Formula, Space group, Case, Functional, Remark, Surface energy σ [J/m^2]
TaBr4Cl, "P-1, triclinic", (0 1 -1) face, r2SCAN, -, 0.0
Fe2NiB, Pnma, (031) surface, r2SCAN, -, 2.5
CaGa2Se4, Fddd, (112) surface, r2SCAN, -, 0.4
Fe12As5, "R32, rhombohedral", (10-11) face, r2SCAN+rVV10, -, 1.4
AcOF, "F-43m, cubic", (2 1 1) face, r2SCAN, -, 1.0
PdTe5, P-3m1, (0001) surface, r2SCAN, -, 0.1
Hf3InC2, "P63/mmc, hexagonal", (10-10) face, r2SCAN, -, 2.0
Cu2In2TeS3, "C2, monoclinic", (1 1 -1) face, r2SCAN+rVV10, -, 0.6
K4Ta3NbO12, "R-3m, rhombohedral", (10-14) face, r2SCAN, may be polar, 1.2
Na2CdSnS4, I-4, (301) surface, r2SCAN+rVV10, -, 0.5
Ca4TeSe3, R3m, (10-11) surface, r2SCAN, -, 0.6
Zn2WO4, "C2/c, monoclinic", (2 4 -1) face, r2SCAN, -, 0.4
SrTi(BO3)2, "R-3, rhombohedral", (10-17) face, r2SCAN, -, 0.8
Ta5Mo, P4/mmm, (111) surface, r2SCAN, -, 2.9
Cu2MnAlSe4, "I-4, tetragonal", (2 1 3) face, r2SCAN, -, 0.5
HgSn2As2, "R-3m, rhombohedral", (10-11) face, r2SCAN+rVV10, perhaps lowered by a distortion, 0.5
Ca2Ta2O7, "C2/m, monoclinic", (0 1 0) face, r2SCAN, -, 0.9
BaBAsO5, P3121, (11-20) surface, r2SCAN, -, 0.6
Mg5CdS6, "P31m, trigonal", (11-20) face, r2SCAN, -, 0.6
Hf4In5Al, "P4/m, tetragonal", (2 1 1) face, r2SCAN, -, 1.2
CaTiN2, "P4/nmm, tetragonal", (1 0 1) face, r2SCAN+rVV10, -, 1.4
Ti2C, "R-3m, rhombohedral", (10-14) face, r2SCAN, -, 2.0
Ca3Ga2Si3O12 garnet, -, (1 1 0) face, r2SCAN, may be polar, 2.0
Fe5Al2B, "I4/mcm, tetragonal", (3 0 1) face, r2SCAN, perhaps lowered by a distortion, 1.9
SrLaMnSbO6, "Pc, monoclinic", (1 1 -3) face, r2SCAN, -, 1.2
TbZrB4, "P6/mmm, hexagonal", (11-24) face, r2SCAN, -, 2.6
Hf6Sn2O, P4/mnc, (101) surface, r2SCAN, -, 1.3
9R Li, -, (10-14) face, r2SCAN, -, 0.5
Li2HgBi, "I4/mmm, tetragonal", (1 1 4) face, r2SCAN+rVV10, -, 0.6
Th5CoSb3, P63/mcm, (21-30) surface, r2SCAN+rVV10, -, 1.2
MgAgAs, "Pnma, orthorhombic", (1 0 1) face, r2SCAN, -, 0.7
NaCl-type TbS, -, (1 0 0) face, r2SCAN, -, 0.7